DFT results

Nb3Ni [Pm-3n], Pt substituting for Ni, 1 in 8 by r2SCAN+rVV10 → energy of substitution -1.56 eV
Mg₂Si [Pnma], Pb at the Mg position (12-fold site), 1-in-16 replacement by MACE-MPA-0 (machine-learned potential) → energy of substitution 1.20 eV
fergusonite YNbO₄, Ga at the Nb position, 1-in-4 replacement by DFT-HSE06 → energy of substitution 8.11 eV
SrAl₄O₇ [C2/c], As at the O position (site 1 of 4), 1-in-28 replacement by DFT-HSE06 → energy of substitution 7.64 eV
chalcopyrite CuAlS2 [I-42d], Fe substituting for Al, 1 in 8 by TM (remark: doubtful: it includes the strain energy of another functional's geometry) → energy of substitution 2.21 eV
Au₃Ag₂In₃ [C2/m], Sn at the In position (next to 4 Ag and 6 Au), 1-in-9 replacement by DFT-PBEsol → energy of substitution 0.12 eV
B8 AlAs, Be at the Al position, 1-in-18 replacement by DFT-r2SCAN → energy of substitution 1.26 eV
tetragonal Pt₃Al [P4/mbm], As at the Al position, 1-in-8 replacement by DFT-HSE06 → energy of substitution 2.40 eV